DFT results

At the r2SCAN level, Ba$_{2}$Au$_{7}$Zn (P-4m2, no. 115) shows a colour CIELAB (L*) of 79, a colour CIELAB (a*) of 3, a colour CIELAB (b*) of 6 and a colour CIELAB (C*) of 6.
At the r2SCAN level, YAgAuSi$_{2}$ (I-4m2, no. 119) shows a colour CIELAB (L*) of 73, a colour CIELAB (a*) of 0.00, a colour CIELAB (b*) of -1 and a colour CIELAB (C*) of 1.
At the r2SCAN level, La$_{2}$MgIr$_{4}$P$_{3}$ (P-4m2, no. 115) shows a colour CIELAB (L*) of 73, a colour CIELAB (a*) of -1, a colour CIELAB (b*) of -1 and a colour CIELAB (C*) of 1.
According to r2SCAN, Sc$_{2}$RhGa$_{2}$ (C2/m, no. 12) has a colour CIELAB (L*) of 77, a colour CIELAB (a*) of 4, a colour CIELAB (b*) of 6 and a colour CIELAB (C*) of 7.
According to r2SCAN, Nd4MgIr (F-43m) has a colour CIELAB (L*) of 81, a colour CIELAB (a*) of -2, a colour CIELAB (b*) of 3 and a colour CIELAB (C*) of 3.
At the r2SCAN level, Zr$_{4}$GaGe (I422, no. 97) shows a colour CIELAB (L*) of 75, a colour CIELAB (a*) of 2, a colour CIELAB (b*) of -1 and a colour CIELAB (C*) of 2.
At the r2SCAN level, Sc$_{6}$Ge$_{2}$BiTe$_{3}$ (C2/m, no. 12) shows a colour CIELAB (L*) of 69, a colour CIELAB (a*) of 3, a colour CIELAB (b*) of 0.00 and a colour CIELAB (C*) of 3.
At the r2SCAN level, Zr2Pd3Pt3 (Pmmm) shows a colour CIELAB (L*) of 83, a colour CIELAB (a*) of 0.00, a colour CIELAB (b*) of -1 and a colour CIELAB (C*) of 1.
According to r2SCAN, Sc3Pt2AuIn3 (P-62m) has a colour CIELAB (L*) of 80, a colour CIELAB (a*) of -1, a colour CIELAB (b*) of 10 and a colour CIELAB (C*) of 10.
At the r2SCAN+rVV10 level, Y$_{6}$Se$_{3}$S$_{2}$ (R-3m, no. 166) shows a colour CIELAB (L*) of 78, a colour CIELAB (a*) of 3, a colour CIELAB (b*) of 32 and a colour CIELAB (C*) of 32.
At the r2SCAN level, ordered SnTa$_{0.5}$Nb$_{0.5}$S$_{2}$ (P-6m2, no. 187) shows a colour CIELAB (L*) of 69, a colour CIELAB (a*) of 7, a colour CIELAB (b*) of 0.00 and a colour CIELAB (C*) of 7.
At the r2SCAN level, HfZr2Pt (Imm2) shows a colour CIELAB (L*) of 81, a colour CIELAB (a*) of 2, a colour CIELAB (b*) of 4 and a colour CIELAB (C*) of 4.
According to r2SCAN, Ca$_{6}$Zn$_{5}$Sn (Immm, no. 71) has a colour CIELAB (L*) of 80, a colour CIELAB (a*) of -1, a colour CIELAB (b*) of 1 and a colour CIELAB (C*) of 2.
According to r2SCAN, WNi$_{2}$ (Immm, no. 71) has a colour CIELAB (L*) of 81, a colour CIELAB (a*) of 1, a colour CIELAB (b*) of -3 and a colour CIELAB (C*) of 3.
According to r2SCAN, SrMg$_{2}$RuGa (P4/mmm, no. 123) has a colour CIELAB (L*) of 69, a colour CIELAB (a*) of -2, a colour CIELAB (b*) of 6 and a colour CIELAB (C*) of 6.
At the r2SCAN level, Sc4Ir3Zn (I4/mmm) shows a colour CIELAB (L*) of 72, a colour CIELAB (a*) of 9, a colour CIELAB (b*) of 12 and a colour CIELAB (C*) of 15.
According to r2SCAN, Ti2NiIr (Fmmm) has a colour CIELAB (L*) of 74, a colour CIELAB (a*) of 2, a colour CIELAB (b*) of -6 and a colour CIELAB (C*) of 6.
According to r2SCAN, YSc$_{2}$Cu$_{4}$Ge$_{2}$Si$_{2}$ (Immm, no. 71) has a colour CIELAB (L*) of 76, a colour CIELAB (a*) of 0.00, a colour CIELAB (b*) of 1 and a colour CIELAB (C*) of 1.
According to r2SCAN, HfAu4 (I4/m) has a colour CIELAB (L*) of 80, a colour CIELAB (a*) of 2, a colour CIELAB (b*) of 5 and a colour CIELAB (C*) of 5.
At the r2SCAN level, La2PdZn3Al4 (P-4m2) shows a colour CIELAB (L*) of 80, a colour CIELAB (a*) of 0.00, a colour CIELAB (b*) of 3 and a colour CIELAB (C*) of 3.
At the r2SCAN level, LaYNi2 (Amm2) shows a colour CIELAB (L*) of 79, a colour CIELAB (a*) of -1, a colour CIELAB (b*) of 1 and a colour CIELAB (C*) of 1.
According to r2SCAN, BaNi2Ir (R-3m) has a colour CIELAB (L*) of 80, a colour CIELAB (a*) of 1, a colour CIELAB (b*) of 2 and a colour CIELAB (C*) of 2.
At the r2SCAN level, NiRhIr (Imm2, no. 44) shows a colour CIELAB (L*) of 90, a colour CIELAB (a*) of 0.00, a colour CIELAB (b*) of 3 and a colour CIELAB (C*) of 3.
At the r2SCAN level, Na$_{4}$AuTl (Fmmm, no. 69) shows a colour CIELAB (L*) of 89, a colour CIELAB (a*) of -3, a colour CIELAB (b*) of 3 and a colour CIELAB (C*) of 4.
At the r2SCAN level, Li$_{2}$Rh (P6/mmm, no. 191) shows a colour CIELAB (L*) of 86, a colour CIELAB (a*) of 0.00, a colour CIELAB (b*) of 0.00 and a colour CIELAB (C*) of 0.00.
According to r2SCAN, Sr2PtAuN (P4/mmm) has a colour CIELAB (L*) of 68, a colour CIELAB (a*) of 2, a colour CIELAB (b*) of 3 and a colour CIELAB (C*) of 4.
According to r2SCAN, FeCo$_{6}$Ga (P-6m2, no. 187) has a colour CIELAB (L*) of 84, a colour CIELAB (a*) of -1, a colour CIELAB (b*) of -1 and a colour CIELAB (C*) of 2.
According to r2SCAN+rVV10, SrCaBi4 (Pm) has a colour CIELAB (L*) of 78, a colour CIELAB (a*) of 6, a colour CIELAB (b*) of 0.00 and a colour CIELAB (C*) of 6.
According to r2SCAN, MnRuPdGa (F-43m, no. 216) has a colour CIELAB (L*) of 76, a colour CIELAB (a*) of -4, a colour CIELAB (b*) of 0.00 and a colour CIELAB (C*) of 4.
At the r2SCAN level, YPtSn$_{4}$ (Cmcm, no. 63) shows a colour CIELAB (L*) of 83, a colour CIELAB (a*) of 2, a colour CIELAB (b*) of 0.00 and a colour CIELAB (C*) of 2.
According to r2SCAN, Pd$_{2}$Cu$_{3}$Zn$_{3}$ (Pmmm, no. 47) has a colour CIELAB (L*) of 84, a colour CIELAB (a*) of 2, a colour CIELAB (b*) of 10 and a colour CIELAB (C*) of 10.
According to r2SCAN+U, Cu$_{2}$TaF$_{8}$ (P-3m1, no. 164) has a colour CIELAB (L*) of 26, a colour CIELAB (a*) of -2, a colour CIELAB (b*) of -2 and a colour CIELAB (C*) of 3.